tetragonal Ru$_3$Zr$_4$Ca$_2$O$_2$ in I4/mmm, no. 139, (001) surface plane by DFT-r2SCAN -> surface formation energy 0.4 J m⁻²
monoclinic Sn$_4$Ag$_3$Na$_2$K$_3$O$_{12}$ in C2/m, no. 12, (001) surface plane by DFT-r2SCAN (remark: may be polar) -> surface formation energy 1.8 J m⁻²
Ag2CdSnSe4 in Pc, (010) surface by r²SCAN+rVV10 -> surface formation energy 0.3 J m⁻²
monoclinic AlFeLi$_2$O$_4$ in Pc, no. 7, (10$\bar{2}$) surface plane by r²SCAN+U -> surface formation energy 1.4 J m⁻²
hexagonal Pd$_4$LaB in P6/mmm, no. 191, (10$\bar{1}$1) surface plane by DFT-r2SCAN -> surface formation energy 1.4 J m⁻²
monoclinic CuLiSi$_2$B$_{12}$ in Pc, no. 7, (001) surface plane by DFT-r2SCAN (remark: may be polar) -> surface formation energy 2.4 J m⁻²
hexagonal Zr$_2$Hf$_2$CdN$_3$ in P6$_3$/mmc, no. 194, (10$\bar{1}$1) surface plane by DFT-r2SCAN -> surface formation energy 1.9 J m⁻²
Ta2MnCo3 in R-3m, (01-15) surface by DFT-r2SCAN -> surface formation energy 2.7 J m⁻²
monoclinic Ta$_2$Cd$_4$O$_9$ in P2$_1$/c, no. 14, (10$\bar{2}$) surface plane by DFT-r2SCAN -> surface formation energy 1.2 J m⁻²
InGa3S5 in P1, (011) surface by r²SCAN+rVV10 -> surface formation energy 0.5 J m⁻²
Cu7Au5 in C2/m, (221) surface by DFT-r2SCAN -> surface formation energy 1.2 J m⁻²
monoclinic HgGeSe in P2$_1$/m, no. 11, (100) surface plane by r²SCAN+rVV10 -> surface formation energy 0.4 J m⁻²